Calculated properties

crystal; space group; method; electron effective mass [electron masses]
Janus SnSSe; P3m1; LDA (VWN); 0.30